Simulation summary

Formula; Space group; Case; Functional; Result
Cu2STe; R3m; -; PBEsol; calculated band gap 0.00 eV
MgSe; R3m; +2% strain applied along the [1-100] axis; r2SCAN; static permittivity 6.8
Cu2InBSe4; I-4; -; HSE06; energy of formation -0.39 eV/atom
CsKSeF6; P312; -; r2SCAN; mean electron mass 2.34 m_e